compound, symmetry, measured, theory, remark, result
FeO₄S, Pnma, FeO4S (phase not stated): formation enthalpy = -928.4 kJ/mol (298 K), DFT-PBEsol, -, formation energy per atom -1.26 eV atom⁻¹
Cl₂Cr, Pnnm, -, HSEsol, in its own antiferromagnetic order, magnetization M 0.00 Bohr magnetons per atom